DFT results

OFR2 predicts that Fe substituting for Pd in PdAl2 [Fm-3m] (1 in 16) has a density of states within about 0.4 eV of the Fermi energy of 0.405 states/eV per atom.
DFT (r2SCAN) gives a (100) slab of Sb5Se5S2 [C2/m] (film thickness 6.6 Å) (remark: doubtful: it includes the strain energy of another functional's geometry) an E_surf of 0.27 J m⁻².
DFT (PBEsol) gives a slab model of the (11-20) surface of Mg4PtPdGe2 (slab thickness of about 9 Å) an a-axis length of 7.584 Å, a b-axis lattice constant of 8.470 Å, a mean nearest-neighbor separation of 2.621 Å and a vertical distance between the top and bottom atoms of 6.989 Å.
DFT (r2SCAN) predicts that a neutral Ta vacancy (site 2 of 4) in Ta4WC2N3 [P3m1] (40-atom cell) has a density of states within about 0.4 eV of the Fermi energy of 0.223 states/eV per atom.
r2SCANh predicts that an Ag dopant on a Cd site (site 3 of 4) in Cd4HgZnSe6 [P3m1] (on 1 of 16 sublattice sites) (remark: doubtful: a missing or small moment may come from starting with too little spin, or none) has a computed largest eigenvalue gap in the neighborhood of the Fermi level of 0.777 eV, a computed E_LUMO − E_HOMO of 0.000 eV, a total spin moment ms of the cell of 0.000 μB and a highest spin moment of any atom of 0.000 μB.
r2SCAN+D3(BJ) gives a (110) slab of InGaAlP3 [Cmc2_1] (film thickness 3.9 Å) an electron affinity of 3.35 eV.
r2SCAN+SOC gives the (110) surface of SrLa2 [I4/mmm] (10.6 Å film) a work function of 2.61 eV.
DFT (r2SCAN) predicts that the (100) surface of SrRuFeGe2 [I-4m2] (8.2 Å film) has a mean nearest-neighbor separation of 2.534 Å, a slab thickness between the outermost nuclei of 7.021 Å and a minimum atomic pair distance r_min of 2.317 Å.
HISS+SOC predicts that the (110) surface of Ag2CdGeSe2Te2 [Fmm2] (6.1 Å film) has a computed bandgap energy of 1.89 eV.
N12 gives a (100) slab of UO3 [P2_12_12_1] (film thickness 5.2 Å) an electron affinity of 5.67 eV.
PET-OMat-S (machine-learned potential) predicts that SrB2C2 [P4/mbm] (remark: without LO-TO splitting) has a highest phonon wavenumber at q = 0 (without LO–TO splitting) of 1244 cm-1.
PET-OMat-S (machine-learned potential) predicts that SrRh2Al2 [P4/nmm] (remark: without LO-TO splitting) has a highest phonon wavenumber at q = 0 (without LO–TO splitting) of 327 cm-1.
hybrid DFT (HSE06) gives Cd4HgZn3Se8 [Cm] a computed largest eigenvalue gap in the neighborhood of the Fermi level of 1.352 eV and a computed E_LUMO − E_HOMO of 1.352 eV.
DFT (PBEsol) predicts that a Ge dopant on a Co site in Mn2CoAl [F-43m] (on 1 of 8 sublattice sites) (remark: doubtful) has a total spin moment ms of the cell of 17 μB and a highest spin moment of any atom of 2.452 μB.
DFT (r2SCAN) gives Rh5PtNi2 [I4/mmm] a density of states within about 0.4 eV of the Fermi energy of 1.094 states/eV per atom, a spin polarization near the Fermi level of -30.87 % and a highest spin moment of any atom of 1.008 μB.
r2SCAN+D3(BJ)-ATM predicts that the (110) surface of In2SnS [I-42d] (6.6 Å film) has a computed direct gap Eg,dir of 0.419 eV.
hybrid DFT (HSE06) gives a neutral Ga-on-In antisite in Ti2Pd2InGa [P-6m2] (36-atom cell) a density of states within about 0.4 eV of the Fermi energy of 0.506 states/eV per atom.
DFT-LDA gives a (110) slab of ScPd2Pb [Fm-3m] (film thickness 7.0 Å) a work function of 4.38 eV.
BEEF-vdW gives a slab model of the (100) surface of Hf3Al2 (slab thickness of about 11 Å) a work function of 3.97 eV.
r2SCAN+SOC predicts that a neutral Rh vacancy in Sr3RhN3 [P63/m] (28-atom cell, from the pure elements) has a ΔEf of 3.69 eV.
DFT (PBEsol) gives SrLa5In4 [P4/mmm] an average volume per atom of 32.4 Å^3/atom.
DFT (r2SCAN) gives Ag2TeS2Se [Cmc2_1] an a-axis length of 11.42 Å, a b-axis lattice constant of 8.648 Å and a unit-cell edge length c of 6.523 Å.
TM predicts that a neutral vanadium-site vacancy (site 1 of 2) in V2CGe [R3m] (28-atom host supercell, chemical potentials taken from the elemental phases) (remark: doubtful: it includes the strain energy of another functional's geometry) has a ΔEf of 3.11 eV.
PET-OMAD-S (machine-learned potential) predicts that Nb6VPt [I4/mmm] has an elastic modulus C44 of 42.88 GPa, a Hill-averaged Poisson ratio of 0.374, a vL (polycrystal) of 4.834 km/s, a polycrystalline transverse sound velocity of 2.166 km/s and an elastic Debye temperature θD of 284.7 K.
hybrid DFT (HSE06) gives a (010) slab of Mn6Co5Ga [Cmmm] (film thickness 6.0 Å) a work function of 3.97 eV.
MN12-SX predicts that an Au substitutional in rhombohedral Sb (on 1 of 32 sublattice sites) has a density of states within about 0.4 eV of the Fermi energy of 0.221 states/eV per atom.
r2SCAN+rVV10 gives a (11-20) slab of In4AlN3P2 [R3m] (film thickness 3.7 Å) an electron affinity of 3.63 eV.
GW (G0W0 from PBE) predicts that chalcopyrite CuGaTe2 has a computed largest eigenvalue gap in the neighborhood of the Fermi level of 0.884 eV and a computed E_LUMO − E_HOMO of 0.884 eV. In experiments on CuGaTe2 (I-42d), the band gap is 1.18 eV (chalcopyrite).
WC gives a (100) slab of K2CaSn2S4 [C2/m] (film thickness 19.5 Å) a computed direct gap Eg,dir of 1.158 eV.
r2SCAN+D3(BJ) gives ScAu2Al [Fm-3m] a density of states within about 0.4 eV of the Fermi energy of 0.387 states/eV per atom.
hybrid DFT (HSE06) gives the (100) surface of RbAgI2 [I-4m2] (9.0 Å film) a computed direct gap Eg,dir of 3.455 eV.
r2SCAN+D3(BJ) predicts that HfZr3Se8 [R-3m] has an average volume per atom of 26.1 Å^3/atom.